W (110), bare, tetraisopropoxohafnium adsorbed on a full inhibitor layer of (dimethylamino)trimethylsilane (bound by SiMe3(NMe2) → SiC5H14N* + ½ H2; 2.0 per nm²), less one molecule per cell,, 1.48 nm² surface unit cell
functional: transition-state theory on r2SCAN+rVV10
remark: not checked against measurements; with estimated vibrations
Arrhenius activation energy of molecular desorption (250 °C): 1.11 eV
log10 of the prefactor of molecular desorption in s⁻¹ (250 °C): 19.9
log10 of the rate constant of molecular desorption in s⁻¹ (150 °C): 6.6
log10 of the rate constant of molecular desorption in s⁻¹ (250 °C): 9.2
log10 of the rate constant of molecular desorption in s⁻¹ (350 °C): 10.9

amorphous Si3N4 surface with 4.3 NH2 nm⁻² and 4.3 NH nm⁻², thiophene adsorbed, 1.16 nm² surface unit cell
functional: transition-state theory on r2SCAN+rVV10
remark: not checked against measurements; one patch of a glass that a learned potential made; the slab has a lower form
Arrhenius activation energy of molecular desorption (250 °C): 0.44 eV
log10 of the prefactor of molecular desorption in s⁻¹ (250 °C): 15.7
log10 of the rate constant of molecular desorption in s⁻¹ (150 °C): 10.4
log10 of the rate constant of molecular desorption in s⁻¹ (250 °C): 11.4
log10 of the rate constant of molecular desorption in s⁻¹ (350 °C): 12.1
log10 of the rate constant of molecular desorption in s⁻¹ (450 °C): 12.5